First-principles data

Compound  System  Method  Interatomic distance d_C–S from the defect C, averaged over 2 adjacent S atoms [Å]
2H-S2W  Vac_W–C_S pair, 2H polytype, experimental lattice, charge -2, C1 symmetry  DFT (PBEsol)  1.797